DFT results

Crystal & Symmetry & Case & Method & Remark & Result \\
\hline
RhCo8 & I4/mmm & neutral Rh-on-Co antisite (next to 11 Co and 1 Rh), 27-atom cell & GAM & doubtful & total spin magnetic moment of the cell 44.49 Bohr magnetons \\
InPO$_4$ & I4$_1$/amd & Cd$_\text{In}$ defect, 1 in every 6 substituted & r2SCAN+D3(BJ)-ATM & - & total spin magnetic moment of the cell 1 Bohr magnetons; largest single-site spin moment (m$_{max}$) 0.082 Bohr magnetons \\
wolframite-type InVO$_4$ & P2/c & P$_\text{O}$ defect (2-fold site), 6.25% P-doped & r²SCAN & - & total spin magnetic moment of the cell 1 Bohr magnetons; largest single-site spin moment (m$_{max}$) 0.799 Bohr magnetons \\
Ag$_2$InGaSe$_2$Te$_2$ & C2 & Bi$_\text{Se}$ defect, 1 in every 8 substituted & mBEEF & - & total spin magnetic moment of the cell 1 Bohr magnetons; largest single-site spin moment (m$_{max}$) 0.262 Bohr magnetons \\
anorpiment (As2S3) & P-1 & Pb substituting for As (site 1 of 4), 1 in 16 & rVV10 & doubtful & total spin magnetic moment of the cell 0.464 Bohr magnetons; largest single-site spin moment (m$_{max}$) 0.049 Bohr magnetons \\
GeSe2 & I-42d & I substituting for Se, 1 in 32 & LDA & doubtful: the moment doesn't fit the electron count, so bands are partly filled on this k-mesh & total spin magnetic moment of the cell 0.832 Bohr magnetons; largest single-site spin moment (m$_{max}$) 0.059 Bohr magnetons \\
manganese selenide (MnSe) & R-3m & neutral Se$_\text{Mn}$ defect (7-fold site), supercell size: 24 atoms & HSEsol & not the ground state & total spin magnetic moment of the cell 50.91 Bohr magnetons; largest single-site spin moment (m$_{max}$) 4.553 Bohr magnetons \\
Cd$_4$Se$_3$Te & Pc & Sb$_\text{Se}$ defect (site 1 of 3), 1 in every 12 substituted & PBEsol & doubtful & total spin magnetic moment of the cell 0.164 Bohr magnetons; largest single-site spin moment (m$_{max}$) 0.034 Bohr magnetons \\